{"compound": "LaPu2B6C3", "space_group": "R-3m", "method": "PET-OMat-S (machine-learned potential)", "remark": "not the ground state", "B_0 [GPa]": 136}
{"compound": "ordered Sc0.5In0.375Al0.125N", "space_group": "Pmm2", "system": "neutral point defect v_N (site 3 of 6), 32 atoms per supercell", "method": "DFT-HSE06", "remark": "doubtful", "calculated largest energy gap near the Fermi level [eV]": 0.614, "net spin magnetization integrated over the cell [Bohr magnetons]": 0.500, "maximum local spin moment [Bohr magnetons]": 0.070}